| Formula | Space group | System | Theory | Remark | Result |
|---|---|---|---|---|---|
| AlN | - | Re_Al defect, net spin 0 μB at charge 0 and 1 μB at charge -1, in a metastable form at charge -1 | DFT-HSE06 | from an extrapolated curve; such barriers missed their lab check, and real ones can be far lower | electron capture barrier E_b (classical, CCD, initial charge state q = 0) 0.04 eV |
| adsorbed Pt_2 cluster on the clean (001) surface of C54-type TiSi2 | - | lowest form found, including any reaction with the surface | DFT-PBEsol | the same calculation in r2SCAN+rVV10 missed its lab check; may include a change of the surface itself; it reacts with the surface, and a lower structure may well be missing; the thin slab distorts; the surface is metastable, as it has a lower form | binding energy per atom relative to isolated adatoms (positive = bound) 0.20 eV; energy per atom above the bulk-metal reference -0.84 eV |
| SiMe3Cl adsorbed on bare tetragonal SrTiO3(001), TiO2-ended | - | coverage 0.83 per nm², reacted: split into SiC3H9 (on O and Ti) and Cl (on Ti), 1 Si-Cl bond opened | HSE06-D3//r2SCAN+rVV10 | not checked against measurements; the real surface's reconstruction is left out; other products may be lower | reactive adsorption energy from the gas (negative if exothermic) -2.39 eV |
| TiO2 (anatase) (001) surface, clean before treatment, with O loss of 3.1 atoms/nm² compensated by 2 Cl per lost O | - | 1.28 nm² cell | HSE06//r2SCAN+rVV10 | a rebuilt layer, which a real surface needn't reach; the starting surface has a lower form | HOMO level of the slab's upper half relative to vacuum -9.03 eV; lowest unoccupied state in the upper half of the slab, referenced to the vacuum level -5.34 eV |
| diamond cubic Si | Fd-3m | Se on Si's site next to Zn on Si's site, charge +1, spin 1/2, about Cs symmetry, nucleus: Si with 4 Si at 2.35 to 2.36 Å, 3.8 Å from the atom with the most spin, mean of 2 alike, the higher in isotropic coupling's size of 2 such | r2SCAN on HSE06 geometries | probably depends on the cell's size; the isotropic part lacks core polarization | isotropic hyperfine constant a(²⁹Si) -7.16 MHz; axial component b of the ²⁹Si hyperfine tensor (A∥ = a + 2b) -2.80 MHz |
| amorphous InGaO_x (In/Ga = 3/1) | - | O atom (bonded to 2 In and 2 Ga; to 1 In and 2 Ga without the defect; 2.97 Å from the defect) at an O vacancy (charge 0; the missing O was bonded to 3 In and 1 Ga; nearest metals Ga at 1.6 Å, In at 2.0 Å, In at 2.3 Å, In at 2.7 Å and Ga at 3.4 Å) | DFT-r2SCAN | such values missed their lab check; a learned potential made the glass; it may ionize in a larger cell | ¹⁷O NMR quadrupolar coupling parameter C_Q 4.62 MHz; EFG asymmetry parameter η 0.70 |
| Al2O3 on Si(001) | - | O vacancy with added 2 H (charge 0; 0.2 Å into the Si from the interface; nearest its centre are Si at 1.0 Å, H at 1.4 Å and O at 1.4 Å) in a stack | PBEsol on HSE06 geometries | atoms' shifts narrowly missed their lab check; one small model of the interface; includes a wider rearrangement of the stack | defect-induced O 1s core-level binding-energy shift without final-state effects, for an individual atom 3.0 Å from the defect centre -0.16 eV; defect-induced O 1s core-level binding-energy shift without final-state effects, for an individual atom 3.2 Å from the defect centre 0.21 eV; defect-induced O 1s core-level binding-energy shift without final-state effects, for an individual atom 3.7 Å from the defect centre 0.68 eV; defect-induced Si 2p core-level binding energy shift (initial-state approximation, single atom at 3.7 Å from the defect centre, lower-valued of 2 groups there) -0.09 eV; initial-state Si 2p core-electron binding energy shift (ΔCEBE) induced by the defect on one atom lying 3.7 Å from its centre, the higher in value of 2 classes at that radius -0.03 eV; defect-induced Si 2p core-level binding-energy shift without final-state effects, for an individual atom 4.0 Å from the defect centre -0.14 eV |
| amorphous SiO2 with 4.1 OH per nm² | - | band of the O-H stretch of hydrogen-bonded OH bonded to Ru and Si (one mode per cell) at the reacting site before the step O-H* + O-Ru(C5H5)* → (O)2Ru* + CpH (earlier: RuCp2 binds at O-H and loses Cp as CpH), 1.5 nm² cell | rev-vdW-DF2 | such values missed their lab check in r2SCAN+rVV10; one small patch, and a learned potential made the glass | harmonic frequency ω 3161 1/cm |
| amorphous 3:2:1 indium-gallium-zinc oxide | - | O atom (bonded to 3 In and 1 Zn; 3.71 Å from the defect) at an O vacancy (charge +2; the missing O was bonded to 2 In, 1 Ga and 1 Zn; nearest metals In at 2.3 Å, In at 2.3 Å, Ga at 2.3 Å, Zn at 2.4 Å and Ga at 3.6 Å) | LAK on r2SCAN geometries | such values missed their lab check; a learned potential made the glass; includes a lasting rearrangement of the glass | ¹⁷O NMR quadrupolar coupling parameter C_Q 4.01 MHz |
| Cu segregant at the Σ3 (112)[1-10] STGB in bcc Ta | - | substituting on the most compressed Ta site, one solute atom per 0.80 nm² | DFT-r2SCAN | this method missed its lab check | segregation energy from substitutional solution in bulk tantalum (negative when the solute is bound) -0.07 eV |
| aqueous cleavage of the Si-O bond of Si(OH)2F-OH by HF2⁻ with NH4⁺ | - | 3 further explicit waters, etchant at 1 mol/L, its parts already together, associative path | PBE0-D3(BJ)/SMD//B3LYP-D4 | this method missed its lab check | complexation free energy at 25 °C (reactant complex minus separated reactants) -2.7 kJ/mol; Gibbs free energy difference ΔG at 25 °C of transition state 1 (Si-F formation accompanied by H transfer) with respect to the sum of the isolated reactants 32.7 kJ/mol; Gibbs free energy of the first intermediate (adduct) relative to the separated reactants at 25 °C 7.5 kJ/mol; ΔG of the second intermediate vs. separated reactants (adduct, 25 °C) 19.3 kJ/mol; ΔG(separated reactants → Si-O cleavage TS3) at 25 °C 30.5 kJ/mol; ΔG_PC relative to isolated reactants (T = 25 °C) -9.4 kJ/mol |
| 1/2 Ni2(C8H20O4Sb)4(s) → NiC16H40O8Sb2(g) | - | molecular crystal, space group P-1, 1 formula unit per primitive cell | rev-vdW-DF2 | this method missed its lab check on differences between like compounds; this functional's sublimation energies depend on the pseudopotentials | static sublimation energy without vibrational contributions 205.9 kJ/mol; subl. enthalpy (298 K, ΔE_static − 2RT approximation) 201.0 kJ/mol |